{"formula": "CaYCu4Si4", "sg": "P4/mmm", "case": "face: (0 0 1)", "xc": "r²SCAN", "surface energy of the lowest termination of (001) [J/m²]": 0.93, "work function of the lowest termination of (001) [eV]": 2.61}
{"formula": "ScW2", "sg": "No. 227", "xc": "r²SCAN", "adsorption energy of H2O by r2SCAN [eV]": -1.09}
{"formula": "Cd4BeS5", "sg": "No. 82", "xc": "DD-RSH-CAM with spin-orbit coupling", "computed excess of the least direct gap over the band gap by DD-RSH-CAM [eV]": 0.00}
{"formula": "Dy6Mn23", "sg": "No. 225", "case": "(100) surface", "xc": "r²SCAN", "adsorption energy of O by r2SCAN [eV]": -3.42, "adsorption energy of C by r2SCAN [eV]": 0.70, "adsorption energy of C less that of O by r2SCAN [eV]": 4.12}
{"formula": "Sc4Ni3Si", "sg": "Pmm2", "xc": "r²SCAN", "bulk modulus [GPa]": 99}
{"formula": "ordered W0.75Mo0.25Se2", "sg": "No. 187", "case": "germanium replacing selenium", "xc": "r2SCAN+rVV10, against HSE06's band edges", "peak of the defect's emission [eV]": 0.82, "defect's classical barrier to capture [eV]": 0.69}
{"formula": "Pd2CuAl4", "sg": "P4/mmm", "xc": "r²SCAN", "density [g/cm³]": 6.03, "energy above competing phases [meV/atom]": 39, "cohesive energy [eV/atom]": 4.38, "states at Fermi level [per eV per atom]": 0.28}
{"formula": "LaGeSbO6", "sg": "P312", "case": "(11-22) surface", "xc": "r2SCAN+rVV10", "surface energy [J/m²]": 1.33}